[r2SCAN meta-GGA] Li4PdHfO6 [C2]: palladium 4d occupation number per atom = 7.9, barycentre of the filled part of the Pd 4d band referenced to the valence band edge E_v = -3.62 eV, hafnium 5d occupation number per atom = 1.8, barycentre of the filled part of the Hf 5d band referenced to the valence band edge E_v = -3.43 eV, oxygen 2p occupation number per atom = 5.1, barycentre of the filled part of the O 2p band referenced to the valence band edge E_v = -2.34 eV